Calculated properties

Calculations on InGaAs (In fraction 0.125)/InAlP (In fraction 0.625), pseudomorphic on In0.125Ga0.875As(001) with HSE06 with spin–orbit coupling yield a conduction-band offset (In0.625Al0.375P minus In0.125Ga0.875As) of 0.550 eV, a valence-band offset (In0.125Ga0.875As minus In0.625Al0.375P) of 0.648 eV, a calculated bandgap of In0.125Ga0.875As of 1.05 eV and a calculated bandgap of In0.625Al0.375P of 2.25 eV.

Calculations on Si0.75Ge0.25/Si on Si0.90625Ge0.09375(110) with HSE06 with spin–orbit coupling yield a conduction-band offset (Si minus Si0.75Ge0.25) of -0.0950 eV, a valence-band offset (Si0.75Ge0.25 minus Si) of 0.233 eV, a calculated bandgap of Si0.75Ge0.25 of 0.960 eV and a calculated bandgap of Si of 1.10 eV. Measurements on the interface of Si with Si0.75Ge0.25 find a conduction band offset of 0 eV (in size, film, strained, on unstrained Si (y = 0), error 60 meV, in situ x-ray photoemission) and a valence band offset of 180 meV (Si0.75Ge0.25's edge is the higher, film, strained, on unstrained Si (y = 0), error 60 meV, in situ x-ray photoemission).

With HSE06 with spin–orbit coupling, we obtain for InGaP (In fraction 0.5)/In0.6875Al0.3125As0.4375P0.5625, pseudomorphic on GaAs(001) a conduction-band offset (In0.6875Al0.3125As0.4375P0.5625 minus In0.5Ga0.5P) of -0.0808 eV, a valence-band offset (In0.5Ga0.5P minus In0.6875Al0.3125As0.4375P0.5625) of -0.230 eV, a calculated bandgap of In0.5Ga0.5P of 1.94 eV and a calculated bandgap of In0.6875Al0.3125As0.4375P0.5625 of 1.63 eV.

Calculations on Si0.28125Ge0.71875/Si on Si0.75Ge0.25(001) with HSE06 with spin–orbit coupling yield a conduction-band offset (Si minus Si0.28125Ge0.71875) of -0.417 eV, a valence-band offset (Si0.28125Ge0.71875 minus Si) of 0.628 eV, a calculated bandgap of Si0.28125Ge0.71875 of 0.750 eV and a calculated bandgap of Si of 0.961 eV.

With HSE06 with spin–orbit coupling, we obtain for InGaAs (In fraction 0.375)/GaAsP (P fraction 0.3125), pseudomorphic on GaAs(110) a conduction-band offset (GaAs0.6875P0.3125 minus In0.375Ga0.625As) of 0.337 eV, a valence-band offset (In0.375Ga0.625As minus GaAs0.6875P0.3125) of 0.297 eV, a calculated bandgap of In0.375Ga0.625As of 0.871 eV and a calculated bandgap of GaAs0.6875P0.3125 of 1.50 eV.

Calculations on GaAs/AlGaAs (Al fraction 0.4375), pseudomorphic on GaAs(110) with HSE06 with spin–orbit coupling yield a conduction-band offset (Al0.4375Ga0.5625As minus GaAs) of 0.368 eV, a valence-band offset (GaAs minus Al0.4375Ga0.5625As) of 0.248 eV, a calculated bandgap of GaAs of 1.30 eV and a calculated bandgap of Al0.4375Ga0.5625As of 1.92 eV.

With HSE06 with spin–orbit coupling, we obtain for InGaSb (In fraction 0.4375)/InAlSb (In fraction 0.4375), pseudomorphic on GaSb(001) a conduction-band offset (In0.4375Al0.5625Sb minus In0.4375Ga0.5625Sb) of 0.556 eV, a valence-band offset (In0.4375Ga0.5625Sb minus In0.4375Al0.5625Sb) of 0.256 eV, a calculated bandgap of In0.4375Ga0.5625Sb of 0.326 eV and a calculated bandgap of In0.4375Al0.5625Sb of 1.14 eV.

Calculations on InAsP (P fraction 0.0625)/InP, pseudomorphic on GaP0.25Sb0.75(110) with HSE06 with spin–orbit coupling yield a conduction-band offset (InP minus InAs0.9375P0.0625) of 0.322 eV, a valence-band offset (InAs0.9375P0.0625 minus InP) of 0.513 eV, a calculated bandgap of InAs0.9375P0.0625 of 0.418 eV and a calculated bandgap of InP of 1.25 eV.

Calculations on InP/InAsP (P fraction 0.75), pseudomorphic on InP(001) with HSE06 with spin–orbit coupling yield a conduction-band offset (InAs0.25P0.75 minus InP) of -0.115 eV, a valence-band offset (InP minus InAs0.25P0.75) of -0.176 eV, a calculated bandgap of InP of 1.38 eV and a calculated bandgap of InAs0.25P0.75 of 1.09 eV.

With HSE06 with spin–orbit coupling, we obtain for AlGaN (Al fraction 0.9375)/AlGaN (Al fraction 0.1875), pseudomorphic on GaN(0001) a conduction-band offset (Al0.1875Ga0.8125N minus Al0.9375Ga0.0625N) of -1.01 eV, a calculated bandgap of Al0.9375Ga0.0625N of 4.93 eV and a calculated bandgap of Al0.1875Ga0.8125N of 3.57 eV.

With HSE06 with spin–orbit coupling, we obtain for AlGaAs (Al fraction 0.4375)/AlAsP (P fraction 0.4375), pseudomorphic on AlAs0.3125P0.6875(001) a conduction-band offset (AlAs0.5625P0.4375 minus Al0.4375Ga0.5625As) of -0.388 eV, a valence-band offset (Al0.4375Ga0.5625As minus AlAs0.5625P0.4375) of 0.604 eV, a calculated bandgap of Al0.4375Ga0.5625As of 1.74 eV and a calculated bandgap of AlAs0.5625P0.4375 of 1.96 eV.

With HSE06 with spin–orbit coupling, we obtain for In0.5Al0.5P/Al0.375Ga0.625As on GaAs(001) a conduction-band offset (Al0.375Ga0.625As minus In0.5Al0.5P) of 0.166 eV, a valence-band offset (In0.5Al0.5P minus Al0.375Ga0.625As) of -0.553 eV, a calculated bandgap of In0.5Al0.5P of 2.20 eV and a calculated bandgap of Al0.375Ga0.625As of 1.81 eV.

Calculations on AlGaSb (Al fraction 0.125)/Al0.9375Ga0.0625As0.0625Sb0.9375, pseudomorphic on Al0.125Ga0.875Sb(001) with HSE06 with spin–orbit coupling yield a conduction-band offset (Al0.9375Ga0.0625As0.0625Sb0.9375 minus Al0.125Ga0.875Sb) of 0.373 eV, a valence-band offset (Al0.125Ga0.875Sb minus Al0.9375Ga0.0625As0.0625Sb0.9375) of 0.401 eV, a calculated bandgap of Al0.125Ga0.875Sb of 0.711 eV and a calculated bandgap of Al0.9375Ga0.0625As0.0625Sb0.9375 of 1.48 eV.

Calculations on KTa0.5Nb0.5O3/K0.5Na0.5NbO3, pseudomorphic on GdScO3(001) with a dielectric-dependent hybrid with spin–orbit coupling (remark: this method failed a lab check: barrier for electrons) yield a conduction-band offset (K0.5Na0.5NbO3 minus KTa0.5Nb0.5O3) of -0.199 eV.

With HSE06 with spin–orbit coupling, we obtain for Ge/Si0.46875Ge0.53125 on Si0.5Ge0.5(001) a conduction-band offset (Si0.46875Ge0.53125 minus Ge) of -0.204 eV, a valence-band offset (Ge minus Si0.46875Ge0.53125) of 0.488 eV, a calculated bandgap of Ge of 0.681 eV and a calculated bandgap of Si0.46875Ge0.53125 of 0.965 eV.

Calculations on InGaAs (In fraction 0.5)/InGaP (In fraction 0.875), pseudomorphic on InP(001) with HSE06 with spin–orbit coupling yield a conduction-band offset (In0.875Ga0.125P minus In0.5Ga0.5As) of 0.304 eV, a valence-band offset (In0.5Ga0.5As minus In0.875Ga0.125P) of 0.390 eV, a calculated bandgap of In0.5Ga0.5As of 0.652 eV and a calculated bandgap of In0.875Ga0.125P of 1.35 eV.